First-principles data

orthorhombic Ca3AsN(100) surface | DFT (r2SCAN) | surface energy 0.88 J/m2
RhPdBi2 in P-3m1, (10-10) surface | r2SCAN+rVV10 | surface energy 0.95 J/m2
Hf2V2Si3(101) surface in P2_1/c, No. 14 | DFT (r2SCAN) | surface energy 2.37 J/m2
Sn3Te(210) surface in P4/mmm, No. 123 | r2SCAN+rVV10 | surface energy 0.53 J/m2
NbOsSi in Pnma, (100) surface | DFT (r2SCAN) | surface energy 2.59 J/m2
Na3Ge3TaSi2O14 in P1, (11-1) surface | DFT (r2SCAN) | surface energy 1.14 J/m2
Mg5InRhSn11O30 in Cm, (010) surface | DFT (r2SCAN) | surface energy 1.01 J/m2
Sc6C4O(131) surface in C2/m, No. 12 | DFT (r2SCAN) | surface energy 1.27 J/m2
CuPt-ordered GaSb0.5As0.5(01-18) surface | r2SCAN+rVV10 | surface energy 0.72 J/m2
CdZn2Sn3N6(110) surface in Pna2_1, No. 33 | r2SCAN+rVV10 | surface energy 1.76 J/m2
Ti2Fe2Os2AlSb(112) surface in P-4m2, No. 115, spin polarisation off | DFT (r2SCAN) | surface energy 2.52 J/m2
BeF2(130) surface in C2/m, No. 12 | r2SCAN+rVV10 | surface energy 0.51 J/m2